{"compound": "TiVSi2", "space_group": "Cmmm, #65", "system": "at 12 GPa", "method": "LAK", "computed band gap E_g [eV]": 0.00}
{"compound": "Cs2ClBr", "space_group": "P4/mmm", "system": "+2.4% biaxial strain in the (001) plane", "method": "DFT-LDA", "remark": "without LO-TO splitting", "highest phonon wavenumber at q = 0 (without LO–TO splitting) [cm⁻¹]": 130}
{"compound": "NbMo3N4", "space_group": "P-6m2, #187", "system": "+2% biaxial strain in the (10-10) plane", "method": "PET-OMat-S (machine-learned potential)", "strain energy per atom [meV per atom]": 17.77, "mean in-plane stress (negative in compression) [GPa]": 13.14}
{"compound": "Ge7S3Se4", "space_group": "R3m", "system": "R3m order with 29% unlike pairs", "method": "GGA-PBEsol", "average volume per atom [A^3/atom]": 20.8}
{"compound": "HgZn5Te6", "space_group": "Pm, #6", "method": "rSCAN", "directional harmonic mean hole mass ⟨1/m_h*⟩⁻¹ [m₀]": 0.214}
{"compound": "La5YO9", "space_group": "P3m1, #156", "system": "+2.4% biaxial strain in the (0001) plane", "method": "MACE-MPA-0+D3(BJ) (machine-learned potential)", "average volume per atom [A^3/atom]": 15.9}
{"compound": "ordered Na0.5Li0.5Ta0.5Nb0.5O3", "space_group": "R3, #146", "system": "+1% uniaxial strain along [1-100], other dimensions held", "method": "PET-MAD-S 1.6 (machine-learned potential)", "strain energy per atom [meV per atom]": 0.730, "uniaxial stress (tension positive) [GPa]": 2.006}
{"compound": "Ni2TeCS2", "space_group": "P2_1, #4", "system": "-1% biaxial strain in the (001) plane", "method": "GGA-PBE", "average volume per atom [A^3/atom]": 15.7}
{"compound": "ordered SrHf0.5Zr0.5O3", "space_group": "Fm-3m, #225", "system": "at 3 GPa", "method": "GGA-PBEsol", "average volume per atom [A^3/atom]": 13.7}
{"compound": "Cd4Pb2S3Se3", "space_group": "P3m1", "method": "GGA-PBEsol", "computed band gap E_g [eV]": 0.98}
{"compound": "ordered Cd0.5Hg0.5Se", "space_group": "P-4m2, #115", "system": "at 4 GPa", "method": "B3LYP", "computed band gap E_g [eV]": 1.15}
{"compound": "Al4B3P7", "space_group": "Cm, #8", "system": "+1% biaxial strain in the (001) plane, other dimensions held", "method": "GGA-PBE", "remark": "doubtful", "directional harmonic mean hole mass ⟨1/m_h*⟩⁻¹ [m₀]": 0.344}
{"compound": "Pb3MgO4", "space_group": "P4/mmm", "method": "SevenNet-0 (machine-learned potential)", "remark": "doubtful: the cell is unstable against strain in DFT", "elastic stiffness c44 [GPa]": 0.39, "Poisson's ratio (Hill)": 0.371}
{"compound": "Co2NiSi6", "space_group": "P-3m1, #164", "system": "-3.6% biaxial strain in the (0001) plane, other dimensions held", "method": "GFN1-xTB (tight binding)", "strain energy per atom [meV per atom]": 41.42, "mean in-plane stress (negative in compression) [GPa]": -14.55}
{"compound": "ordered AlP0.4As0.6", "space_group": "R3m, #160", "system": "+0.5% biaxial strain in the (0001) plane", "method": "GGA-PBE", "directional harmonic mean hole mass ⟨1/m_h*⟩⁻¹ [m₀]": 0.279, "strain energy per atom [meV per atom]": 0.513, "mean in-plane stress (negative in compression) [GPa]": 0.789}
{"compound": "Mo2Pd3", "space_group": "Cmcm, #63", "method": "PET-OMAD-S (machine-learned potential)", "compression modulus [GPa]": 239}
{"compound": "Li3Ag3Sn2", "space_group": "Pmm2, #25", "system": "-4.5% biaxial strain in the (001) plane", "method": "GGA-PBE", "longest Li bond length in the first coordination shell [angstrom]": 3.106, "perpendicular strain ε_⊥ along the (001) normal [%]": 4.771}
{"compound": "Mn3Ni3Sn2", "space_group": "Amm2", "method": "SevenNet-l3i5 (machine-learned potential)", "enthalpy of formation [eV/atom]": -0.06}
{"compound": "TlScSe2", "space_group": "R-3m, #166", "method": "PET-OMAD-S (machine-learned potential)", "average volume per atom [A^3/atom]": 25.0}
{"compound": "VTa2NbC4", "space_group": "Pmm2", "system": "-1.5% uniaxial strain along [100]", "method": "PET-OMAD-S (machine-learned potential)", "average volume per atom [A^3/atom]": 10.4}
{"compound": "indium(I) bromide (InBr)", "space_group": "Cmcm, #63", "system": "-2% uniaxial strain along [100]", "method": "DFT-LDA", "remark": "without LO-TO splitting", "highest phonon wavenumber at q = 0 (without LO–TO splitting) [cm⁻¹]": 108}
{"compound": "ordered InP0.5As0.25Sb0.25", "space_group": "P-4m2, #115", "system": "at 2 GPa", "method": "GGA-PBEsol", "lattice parameter a [angstrom]": 4.262, "lattice constant c [angstrom]": 12.05, "mass density [g/cm^3]": 5.446, "average nearest-neighbour interatomic distance [angstrom]": 2.581, "minimum first-shell distance around Sb [angstrom]": 2.740, "longest Sb bond length in the first coordination shell [angstrom]": 2.740}
{"compound": "CdZn3Te4", "space_group": "P-43m", "method": "GGA-PBEsol", "average volume per atom [A^3/atom]": 29.4}
{"compound": "Ni3SnPbS2", "space_group": "R-3m, #166", "system": "+1% biaxial strain in the (0001) plane", "method": "r²SCAN", "average volume per atom [A^3/atom]": 17.2}